formula; symmetry; system; functional; remark; result; experiment
TaWS4; R3m; Bi substituting for S (site 4 of 4), 1 in 16; rVV10; -; substitution energy 2.49 eV; -
YScCS; P63mc; -; HISS; -; "calculated largest energy gap near the Fermi level 0.958 eV; calculated gap between the highest occupied and lowest unoccupied levels 0.958 eV"; -
orthorhombic LaY3Te4 (lanthanum yttrium telluride); No. 65; V_Y[0] center (site 2 of 2), periodic cell with 32 atoms; r²SCAN; -; "average outward displacement of the defect's nearest neighbors -0.006 Å; largest atomic shift in the host crystal 0.039 Å"; -
SrRhAs; P63/mmc; -; r²SCAN; -; formation energy -0.93 eV atom⁻¹; -
monoclinic Ba-Pt-Sn compound Ba3Pt7Sn2; No. 12; V_Sn[0] center, 36-atom supercell, referenced to the pure elements; PBEsol; -; ΔEf 1.27 eV; -
hexagonal Hf-Ir-Cu-Al compound Hf3Ir2CuAl3; No. 189; -; PBEsol; without LO-TO splitting; highest Γ-point phonon frequency 308 cm⁻¹; -
trigonal Ti-Co-Al compound Ti2Co4Al3; No. 164; -; OFR2; -; "density of states N(E) averaged over approximately EF ± 0.4 eV 0.552 states/eV per atom; spin polarization near EF 25.68 %; largest local spin magnetic moment μ_spin 0.751 Bohr magnetons"; -
Hf4N; Cmmm; -; HSE06; doubtful: it includes the strain energy of another functional's geometry; formation energy -0.78 eV atom⁻¹; -
tetragonal Rb2TeO2F4; No. 87; (1 0 1) facet, slab thickness = 15.3 Å; HISS+SOC; -; E_vac − E_CBM 1.93 eV; -
rhombohedral RbEuS2 (rubidium europium sulfide); No. 166; (11-20) facet, slab thickness = 6.2 Å; PBEsol; -; surface formation energy 0.63 J m-2; -
monoclinic MgTl2Cl4 (magnesium thallium chloride); No. 12; (0 1 0) facet, slab thickness = 9.5 Å; HSE06; -; calculated lowest direct bandgap 4.546 eV; -
tetragonal Rh-Ni compound Rh4Ni5; No. 139; (1 0 0) facet, slab thickness = 15.5 Å; HSE06; -; magnetic moment per atom 1.05 μ_B/atom; -
TaMoN; P4/nmm; Li substituting for Mo, 1 in 8; HSE06; -; density of states N(E) averaged over approximately EF ± 0.4 eV 0.258 states/eV per atom; -
orthorhombic Mn-Fe-Ni compound MnFe2Ni3; No. 38; -; HSE06; -; "density of states N(E) averaged over approximately EF ± 0.2 eV 0.302 states/eV per atom; spin polarization near EF -23.67 %; largest local spin magnetic moment μ_spin 3.699 Bohr magnetons"; -
monoclinic PtGeSb; No. 14; (0 0 1) facet, slab thickness = 5.8 Å; r²SCAN; doubtful: it includes the strain energy of another functional's geometry; surface formation energy 0.78 J m-2; -
Cd2Zn4SeTe5; P3m1; neutral Te vacancy (site 2 of 5), 36-atom cell, from the pure elements; LDA; doubtful: it includes the strain energy of another functional's geometry; ΔEf 3.43 eV; -
CdZn5Te6; Cm; -; r²SCAN; -; formation energy -0.55 eV atom⁻¹; -
rhombohedral FeRh4Si2 (iron rhodium silicide); No. 166; -; rMS-RPBEl; -; calculated energy gap 0.00 eV; -
tetragonal Ir2CuO6 (iridium copper oxide); No. 136; (1 0 0) facet, slab thickness = 8.9 Å; HSE06; doubtful: it includes the strain energy of another functional's geometry; surface formation energy 1.46 J m-2; -
tetragonal Ca2RhPd3Ge4 (calcium rhodium palladium germanide); No. 115; -; PET-OMat-S (machine-learned potential); -; "c44 32.46 GPa; Poisson's ratio (Voigt–Reuss–Hill average) 0.368"; -
Ti7Bi; I4/mmm; Nb substituting for Ti (next to 4 Bi and 8 Ti), 1 in 28; PBEsol; doubtful: it relaxed to a cell whose proportions differ from the given one's by over 8%; density of states N(E) averaged over approximately EF ± 0.4 eV 1.349 states/eV per atom; -
LiInF3 (lithium indium fluoride); -; thin (001)-oriented layer, about 13 Å thick, orientation given in the ordered crystal's axes, with thallium in place of the outermost indium; HSE06; doubtful: this k-mesh is coarse for a metal; work function Φ 6.35 eV; -
Sr2MgAu4Ge3; P-4m2; Ag substituting for Au (site 1 of 3), 1 in 16; MACE-MPA-0 (machine-learned potential); -; substitution energy 0.34 eV; -
scheelite-type barium tungstate; No. 88; Sc_Ba center, site fraction 1/8; r2SCAN+rVV10; -; "net μ_spin per cell 1 Bohr magnetons; largest local spin magnetic moment μ_spin 0.301 Bohr magnetons"; -
triclinic ordered Al1.5Ga0.5Te5; No. 1; -; rVV10; doubtful: it relaxed to a cell whose proportions differ from the given one's by over 8%; volume per atom 33.2 Å3/atom; -
tetragonal Ti4MoC4 (titanium molybdenum carbide); No. 87; (0 0 1) facet, slab thickness = 8.6 Å; HSEsol+SOC; -; work function Φ 4.08 eV; -
monoclinic PdSiSe3; No. 12; -; HSE06; -; median photon energy hν for optical transitions 5.163 eV; -
laurionite-type SrHOI; -; (0 1 0) facet, slab thickness = 4.2 Å; PBEsol; -; E_vac − E_CBM 1.90 eV; -
triclinic In2Al2AsSb3; No. 1; -; HSE06; -; "calculated largest energy gap near the Fermi level 0.754 eV; calculated gap between the highest occupied and lowest unoccupied levels 0.754 eV"; -
rhombohedral Au-Ag-In compound AuAg3In; No. 160; Pb_In center, site fraction 1/7; r2SCAN+rVV10; -; substitution energy 0.52 eV; -
orthorhombic MnSbSe2Br; No. 62; (0 0 1) facet, slab thickness = 12.7 Å; PET-OMat-S (machine-learned potential); not the ground state; surface formation energy 0.17 J m-2; -
monoclinic iron(II) niobate; No. 12; (0 1 0) facet, slab thickness = 5.6 Å; HSEsol; -; calculated energy gap 2.32 eV; bulk FeNb2O6 (columbite, Pbcn): optical gap = 2.08 eV (Fe2+ to Nb5+ charge-transfer transition)